When Al(C2H5)3 on the Al-terminated (110) surface of Al3Ti precovered with 7.1 Br/nm² (1.4 nm² cell) is calculated with rev-vdW-DF2 (remark: the surface itself rearranges; the layer has a lower arrangement that the search missed; the search may have missed a lower arrangement of the layer; may include a further rebuilding of the surface), the net Bader charge on the adsorbate is 0.00 e, the work function change on adsorption is 0.20 eV and the highest harmonic wavenumber of the adsorbate is 2982 cm-1. When Zn dopant at the fcc-Cu Σ19[1-10](331) STGB (substituting on the most compressed Cu site, one solute atom per 1.11 nm²) is calculated with r2SCAN meta-GGA (remark: this method missed its lab check), the segregation energy from a substitutional site in bulk Cu (negative if bound) is 0.07 eV. When the bromine interstitial (Br_i) in AuAl2 in Fm-3m (under 1 bar each of HBr and H2, if no compound forms) is calculated with PBEsol on rescaled r2SCAN geometries (remark: not checked against measurements; the lowest interstitial has a host atom off its site, which may take a high barrier to reach; in the undisturbed crystal it would dissolve less, bind to vacancies much more strongly and perhaps move faster), the log10 of the solubility in Br atoms per host atom (100 °C) is -49.2, the log10 of the solubility in Br atoms per host atom (400 °C) is -29.1 and the log10 of the solubility in Br atoms per host atom (800 °C) is -19.7. We ran PBEsol ΔSCF on HSE06 geometries on a Ge atom (bonded to 3 Si at 2.42 to 2.59 Å and 1 Ge at 2.43 Å; 3.6 Å from the defect's centre; 6.5 Å into the Si0.75Ge0.25 from the other interface) at a Si vacancy (charge -1; spin moment 1 μB; 8.9 Å into the Si0.75Ge0.25 from the interface) in a stack of SiO2 on the (001) surface of Si0.75Ge0.25 constrained in plane to the silicon lattice (remark: atoms' shifts narrowly missed their lab check; one small model of the interface; the alloy is an ordered stand-in) and found that its initial-state part of the Ge 2p shift (relative to the mean line inside the Si0.75Ge0.25 without the defect) is -0.35 eV and its final-state (screening) part of the Ge 2p shift (relative to the mean line inside the Si0.75Ge0.25 without the defect) is -0.10 eV. When a free-standing (001) film of 4 cation layers cut from tetragonal (P42/nmc) ZrO2 (indexed on a 3.6 × 3.6 × 5.2 Å cell, with 2 H2O taken up on each face per 26 Å² cell) is calculated with r2SCAN+rVV10 (remark: not checked against measurements; it may have no barrier to the lower form; only metastable), the surface stress along the cell's 5.08 Å edge (positive if tensile) is -0.48 N/m, the surface stress perpendicular to the cell's 5.08 Å edge (positive if tensile) is -0.40 N/m and the magnitude of the shear surface stress along the cell's 5.08 Å edge is 1.84 N/m. When one impact of a neutral 5 eV O atom on rearranged form of bare β-Si3N4(0001) (incident along the normal, on a line that passes 1.78 Å from N 0.8 Å below the top and 0.46 Å from Si 1.9 Å below the top, slab at 0 K, depths below the host's highest atom, negative above it) is calculated with r2SCAN molecular dynamics (remark: one trajectory, not a mean), the distance from the projectile to its nearest atom (at 1.1 fs) is 3.02 Å, the distance from the projectile to its nearest atom (at 9.1 fs) is 2.53 Å, the distance from the projectile to its nearest atom (at 16.8 fs) is 2.13 Å, the distance from the projectile to its nearest atom (at 24.8 fs) is 1.68 Å, the distance from the projectile to its nearest atom (at 31.3 fs) is 1.33 Å and the distance from the projectile to its nearest atom (at 40.2 fs) is 1.87 Å. We ran B3LYP-D4/C-PCM on the third transition state in the aqueous cleavage of the Ge-H bond of GeH2(GeH3)-H (a cluster model of germanium) by NH2O⁻ (3 further explicit waters, etchant at 1 mol/L, associative path; at this point: H transfer) and found that its Ge-H distance (bond to the leaving group) is 5.237 Å and its magnitude of the imaginary frequency is 1299 cm-1. When [As(H3SiO4)(OH)2](aq) + H4SiO4(aq) = [As(H3SiO4)2(OH)](aq) + H2O (ligand, in any protonation state: silicate) is calculated with LC-ωPBE-D3(BJ)/SMD//B3LYP-D4 with no outer waters (remark: not checked against measurements, and ωB97M-V/SMD's mean absolute error on binding constants is 9.3 log units), the log10 of the equilibrium constant at 25 °C is -0.6. We ran LAK with a full core hole on r2SCAN geometries on an O atom (neighbours Ga at 1.81 Å (which has 4 O), Ga at 1.87 Å (4 O), In at 2.20 Å (6 O)) in a-In-Ga-O (cation ratio In:Ga = 1:2) (defect-free, quenched sample 6, 1 eV broadening, energy scale calibrated to ZnO's measured peak) (remark: not checked against measurements; a learned potential made the glass) and found that its peak cross-section of the O K-edge absorption (1st of 3 peaks) is 1.08 Mb, its peak cross-section of the O K-edge absorption (2nd of 3 peaks) is 1.10 Mb and its peak cross-section of the O K-edge absorption (3rd of 3 peaks) is 0.58 Mb. We ran rev-vdW-DF2 on atomic O adsorbate on Si-terminated IrSi(011), indexed with b < a < c, with a preadsorbed Si density of 15.3 per nm² (1.57 nm² cell) (remark: the layer is metastable) and found that its net Bader charge on the adsorbate is -1.62 e, its work function change on adsorption is 0.05 eV and its highest harmonic wavenumber of the adsorbate is 593 cm-1. When interstitial Cl in Ti2CN in I41/amd (most stable site, Cl takes a site of C and pushes that atom out, Cl next to 6 Ti and 8 N and 1 C, host C displaced off the lattice sites) is calculated with r2SCAN meta-GGA (remark: rough, from a coarse k-mesh), the relaxation volume is 19.3 Å³. When the aluminum–beryllium complex (Al_Si–Be_Si) in 4H-SiC in P63mc (4H polytype, charge 0, spin 1/2, on the hexagonal site of Si and the quasi-cubic site of Si, about Cs symmetry, nucleus: Al with 4 C at 1.95 to 2.08 Å, part of the defect, 4.46 Å from the atom with the most spin) is calculated with HSE06 hybrid DFT (remark: the ground state is unsure; may be spin-contaminated), the quadrupole coupling eQVzz/h of ²⁷Al is 12.0 MHz, the field-gradient asymmetry η is 0.34, the net spin on the atom (in its Voronoi cell) is -0.030 electrons, the net s spin on the atom (in its PAW sphere) is 0.002 electrons, the net p spin on the atom (in its PAW sphere) is -0.018 electrons and the net d spin on the atom (in its PAW sphere) is -0.007 electrons.